DFT results

r²SCAN run on tetragonal Rb4TlF5 (#79) finished: ab-plane hole mass = 20 m₀, effective hole mass along the crystallographic c axis = 0.72 m₀
r²SCAN run on monoclinic Na3CrNp2N6 (#12) finished: hole effective mass at 9° from the a* axis = 0.90 m₀, hole effective mass along b = 0.97 m₀, hole eff. mass (9° from c) = 9.3 m₀
r2SCAN+rVV10 run on tetragonal NaAcOBr2 (#129) finished: ab-plane hole mass = 2.9 m₀, effective hole mass along the crystallographic c axis = 2.5 m₀
r2SCAN+rVV10 run on triclinic C9H13Cl3N2O (#2) finished: hole mass 7° off [111] = 39 m₀
r²SCAN run on monoclinic Ag2Hf(BO3)2 (#12) finished: hole effective mass along b = 1.2 m₀, hole effective mass at 6° from the a* axis = 2.9 m₀, hole eff. mass (6° from c) = 5.7 m₀
r²SCAN run on AuScO3 (Cmmm) finished: m*_h,a = 1.3 m₀, hole effective mass along b = 2.5 m₀, effective hole mass along the crystallographic c axis = 5.3 m₀
r2SCAN+rVV10 run on triclinic C2H18F6N8O2Si (#2) finished: hole effective mass at 21° from the b axis = 3.1 m₀, hole band mass in a direction inclined at 19° to [100] = 6.4 m₀
r²SCAN run on monoclinic CaMgTi2O6 (#15) finished: hole mass 22° off [10−1] = 2.7 m₀, hole mass 12° off [101] = 5.1 m₀, hole effective mass along b = 6.5 m₀
r2SCAN+rVV10 run on orthorhombic TlPbI2Cl (#63) finished: m*_h,a = 0.66 m₀, hole effective mass along b = 0.67 m₀, effective hole mass along the crystallographic c axis = 1.0 m₀
r2SCAN+rVV10 run on monoclinic C3H7Br2NO2Pb (#14) finished: hole band mass in a direction inclined at 4° to [100] = 0.22 m₀, effective mass of holes at 4° to the ab-plane normal = 1.6 m₀, hole effective mass along b = 8.1 m₀
r2SCAN+U+rVV10 run on rhombohedral FeF3·9H2O (#146) finished: ab-plane hole mass = 13 m₀, effective hole mass along the crystallographic c axis = 7.9 m₀
r²SCAN run on Rb2PdAuO4 (Amm2) finished: m*_h,a = 0.53 m₀, hole effective mass along b = 13 m₀, effective hole mass along the crystallographic c axis = 26 m₀